Calculated properties

Formula; System; Functional; Remark; ⁶⁷Zn quadrupolar coupling constant C_Q [MHz]
a-InGaZnO4 model prepared by cooling at 3 K/ps; "Zn atom (bonded to 4 O; 2.54 Å from the defect) at interstitial H (charge -1; as a hydroxyl; nearest metals Ga at 2.4 Å, Ga at 2.5 Å, Zn at 2.5 Å, Ga at 2.6 Å and In at 2.7 Å)"; LAK on r2SCAN geometries; "such values missed their lab check; a learned potential made the glass; metals trap two of the electrons, and in HSE06 such forms are almost never as stable as charge +1; includes a lasting rearrangement of the glass"; 15.1